- W monovacancy in 4% biaxially tensile-strained freestanding single-layer 2H-WSe2: r2SCAN+rVV10 (remark: such values missed their lab check) transition level above valence band (-1/-2) 1.52 eV, transition level below conduction band (-1/-2) -0.41 eV, transition level relative to the vacuum level (-1/-2) -3.88 eV
- HfZrO4 in P2_1, C at the Hf position, an ordered alloy: DFT-HSE06 (remark: the host's gap may be too narrow) transition level above valence band (0/-2) 4.30 eV, transition level below conduction band (0/-2) 1.44 eV, transition level above valence band (-2/-4) 4.93 eV, transition level below conduction band (-2/-4) 0.82 eV
- monoclinic ZrO2 in P2_1/c, Cl interstitial: r2SCAN with HSE06 band edges (remark: a lower state may be missing; a charge may not be stable; the host's gap may be too narrow) transition level above valence band (+1/0) 1.79 eV, transition level below conduction band (+1/0) 3.42 eV, transition level above valence band (0/-1) 1.89 eV, transition level below conduction band (0/-1) 3.32 eV
- 2H-WS2 in P6_3/mmc, Bi at the S position: DFT-HSE06 (remark: spin-orbit coupling matters here, and is left out; not checked against measurements) transition level above valence band (0/-1) 0.20 eV, transition level below conduction band (0/-1) 1.39 eV
- CdI2-type HfS2, Ru at the Hf position: DD-RSH-CAM (remark: less sure for a partly filled d or f shell) transition level above valence band (0/-1) 0.74 eV, transition level below conduction band (0/-1) 1.30 eV, transition level above valence band (-1/-2) 1.50 eV, transition level below conduction band (-1/-2) 0.55 eV
- S on Ti's site in free-standing monolayer TiS3: rev-vdW-DF2 (remark: such values missed their lab check) transition level above valence band (0/-1) 1.21 eV, transition level below conduction band (0/-1) -0.91 eV, transition level relative to the vacuum level (0/-1) -4.37 eV
- beta-Ga2O3 in C2/m, F–H defect pair (F_O–H_i), in its lowest form at each charge: DFT-r2SCAN (remark: the pair may not be bound; not checked against measurements) transition level above valence band (+2/0) 2.91 eV, pressure coefficient of the transition level's height above the valence band (+2/0) 10 meV/GPa, pressure coefficient of the transition level's depth below the conduction band (+2/0) 35 meV/GPa
- interstitial metal atom, Cu, in a-SiN:H with hydrogen concentration of 20 at.%, mean over cells' lowest sites: PBEsol on r2SCAN geometries (remark: not checked against measurements; the glass is a bond-switching model; the guest binds to a flaw of the glass in some cells) transition level above valence band (+1/-1) 2.00 eV
- 4H-SiC in P6_3mc, Cl interstitial: G0W0 from r2SCAN + r2SCAN relaxation energies (remark: a lower state may be missing; a charge may not be stable; the host's gap may be too narrow; not converged with the cell's size; not checked against measurements) transition level above valence band (0/-1) 3.06 eV
- α-quartz SiO2 in P3221, B on Si's site next to C on O's site, in its lowest form at each charge: DFT-r2SCAN (remark: not checked against measurements) transition level above valence band (+1/0) 2.51 eV, pressure coefficient of the transition level's height above the valence band (+1/0) 34 meV/GPa, pressure coefficient of the transition level's depth below the conduction band (+1/0) 59 meV/GPa
- wurtzite BeO in P6_3mc, Co interstitial: G0W0 from r2SCAN + r2SCAN relaxation energies (remark: a lower state may be missing; less sure for a partly filled d or f shell; a charge may not be stable; the host's gap may be too narrow; not converged with the cell's size; not checked against measurements) transition level above valence band (-1/-2) 9.92 eV
- N_O in amorphous In-Ga-Zn-O (In:Ga:Zn = 5:1:6), at an O site originally bonded to In at 1.99 Å, In at 2.19 Å, In at 2.20 Å, In at 2.24 Å: DFT-HSE06 (remark: a learned potential made the glass; not checked against measurements, and a related check on crystals missed; one site in one model) transition level above valence band (+1/-1) 1.09 eV
- 2H-AlN, Be–vacancy defect pair (Be_Al–v_Al), net spin 0 μB at charge -2 and 1 μB at charge -3: DFT-r2SCAN (remark: the spin is unsure; may be a broken-symmetry spin state; the pair isn't bound at some charges; this method missed its lab check) transition level above valence band (-2/-3) 2.35 eV, transition level below conduction band (-2/-3) 2.56 eV
- ZnInGaO4 in R3m, Sr on Ga's site: DD-RSH-CAM (remark: a lower state may be missing; the carriers may be the host's own; a charge may not be stable; the host's gap may be too wide; this method missed its lab check) transition level above valence band (+1/0) 0.57 eV, transition level below conduction band (+1/0) 3.90 eV
- an extra Li atom in densified amorphous SiO2, mean over cells' lowest sites: DFT-r2SCAN (remark: not checked against measurements; the glass is a bond-switching model; charge or spin leaves the guest in some cells) transition level above valence band (+1/0) 5.31 eV
- monoclinic HfO2, C interstitial, net spin 0 μB at charge +4 and 1 μB at charge +3, in a metastable form at charge +3: DFT-HSE06 (remark: one charge is never the lowest (negative U)) transition level above valence band (+4/+3) 4.51 eV, transition level below conduction band (+4/+3) 1.21 eV
- substitutional Ga on the Se site in freestanding GaSe monolayer: r2SCAN+rVV10 (remark: such values missed their lab check) transition level above valence band (+2/+1) -0.55 eV, transition level below conduction band (+2/+1) 3.14 eV, transition level relative to the vacuum level (+2/+1) -6.63 eV, transition level above valence band (+1/0) 0.38 eV, transition level below conduction band (+1/0) 2.21 eV, transition level relative to the vacuum level (+1/0) -5.70 eV
- CuAu-ordered GaAlAs2, Mg interstitial, an ordered alloy: DD-RSH-CAM (remark: a lower state may be missing; the guest may have taken a host atom's site; this method missed its lab check) transition level above valence band (+2/0) 1.27 eV, transition level below conduction band (+2/0) 0.77 eV
- wurtzite GaN, Sc–vacancy defect pair (Sc_Ga–v_Ga), net spin 2 μB at charge -1 and 1 μB at charge -2: DFT-r2SCAN (remark: this method missed its lab check) transition level above valence band (-1/-2) 1.32 eV, transition level below conduction band (-1/-2) 1.04 eV
- zinc-blende GaAs in F-43m, Fe interstitial: r2SCAN with HSE06 band edges (remark: a lower state may be missing; spin-orbit coupling matters here, and is left out; less sure for a partly filled d or f shell; a charge may not be stable) transition level above valence band (+2/+1) 0.14 eV, transition level below conduction band (+2/+1) 1.22 eV
- Cu adatom on free-standing monolayer 2H-MoSe2: DFT-HSE06 (remark: such values missed their lab check) transition level above valence band (+1/0) 1.22 eV, transition level below conduction band (+1/0) 0.76 eV, transition level relative to the vacuum level (+1/0) -4.50 eV
- InAl7N8 in Cm, interstitial P, an ordered alloy: DD-RSH-CAM (remark: a lower state may be missing; the guest may have taken a host atom's site; an unsure finite-size correction; this method missed its lab check) transition level above valence band (+5/+3) 1.81 eV, transition level below conduction band (+5/+3) 3.42 eV
- rutile GeO2 in P4_2/mnm, Mg at the Ge position: DD-RSH-CAM (remark: the host's gap may be too wide) transition level above valence band (0/-1) 1.71 eV, transition level below conduction band (0/-1) 3.52 eV, transition level above valence band (-1/-2) 2.04 eV, transition level below conduction band (-1/-2) 3.20 eV
- hexagonal BN, Fe interstitial: DFT-HSE06 (remark: a lower state may be missing; less sure for a partly filled d or f shell; the host's gap may be too narrow; this method missed its lab check) transition level above valence band (+2/+1) 0.93 eV, transition level below conduction band (+2/+1) 4.58 eV, transition level above valence band (+1/0) 3.37 eV, transition level below conduction band (+1/0) 2.14 eV